Calculated properties

Os2SiGe in P2_1 | SevenNet-0 (machine-learned potential) | arithmetic mean of the Voigt and Reuss shear moduli 39.59 GPa | E_VRH 111.7 GPa | max. Γ phonon freq. (computed cell) 398.7 cm^-1 | ΔH_mix relative to OsGe (P213) and OsSi (P213) -18.27 meV per atom | Poisson's ratio from the Hill-averaged bulk and shear moduli 0.410 | longitudinal sound velocity vl (polycrystalline) 4.305 km/s
ZrPd12Bi3 in P4/mmm, neutral V_Pd (site 1 of 5), 32 atoms per supercell | r2SCAN | mean radial displacement of the defect's first coordination shell (positive outward) -0.041 angstrom | maximum change in position of a host atom 0.063 angstrom